[the calculation of canting by spin-orbit coupling (symmetry alone)] hexagonal La3MnFeSe7 in #173: spin canting angle = 0.00 °, net canted moment per magnetic ion = 0.000 μ_B, net magnetization μ_0M due to spin canting = 0 mT